When RuNiAl2 [P4/mmm] (+1% biaxial strain in the (110) plane) is calculated with RPBE, the calculated E_gap is 0.00 eV.
We ran RPBE on rock-salt VN [Fm-3m, cubic] (constrained to the VC lattice) and found that its calculated E_gap is 0.00 eV. In experiments on unstrained VN (NaCl type, Fm-3m), the band gap is 0 eV (a metal, no gap).
When In6AlP4As3 [R3m, rhombohedral] (+0.5% uniaxial deformation along [0001]) is calculated with DFT-PBEsol (remark: doubtful: the gap is so narrow that the bands may be crossed or inverted), the calculated E_gap is 0.13 eV.
When SnS2 [Fd-3m, cubic] (-1.6% uniaxial deformation along [111]) is calculated with PBE0@PBE, the calculated E_gap is 2.59 eV. When unstrained SnS2 (berndtite, P-3m1) is measured, the band gap is 2.1 eV.
When CoCu3 [P4/mmm] is calculated with DFT-PBEsol, the calculated E_gap is 0.00 eV.
When ordered CoSi0.5Ge0.5 [Pmc21, orthorhombic] (-0.8% uniaxial deformation along [100]) is calculated with LAK, the calculated E_gap is 0.00 eV.
We ran DFT-PBEsol on SrCaHfPbO6 [F-43m, cubic] and found that its calculated E_gap is 2.64 eV.
When BaSrHfZrO6 [P4/nmm, tetragonal] is calculated with r²SCAN0, the calculated E_gap is 6.11 eV.